| formula | space group | functional | K_0 [GPa] |
|---|---|---|---|
| CaHgSn2P2 | P-3m1 | r2SCAN | 24 |
| LaNiGe | P4/nmm | r2SCAN | 66 |
| HgZn13Ga2Al2S16Cl8 | P-4 | r2SCAN+rVV10 | 35 |
| PrNiSiN | P4/nmm | r2SCAN | 154 |